* KLaTe2 in R-3m: r2SCAN+rVV10, for its lowest face surface energy 0.39 J/m², ionisation energy of the face 4.86 eV
* sodium lithium magnesium telluride (NaLi₅MgTe₄) in P2₁/m: r²SCAN distance from the electrons' edge to the other spin's 0.00 eV, electrons' distance to the next band at their edge 0.00 eV, holes' least distance to the next band, among the states near their edge 0.00 eV, hole mass in the lightest direction 0.53 mₑ, hole mass in the heaviest direction 5.76 mₑ, distance from the holes' edge to the other spin's 0.00 eV
* tungsten molybdenum boride (WMo₂B₂) in Pmmn: r²SCAN formation energy -0.40 eV/atom
* RuRhGaCsO₆ (001) surface in C222₁: r2SCAN+rVV10 (remark: may be polar) surface energy 0.71 J/m2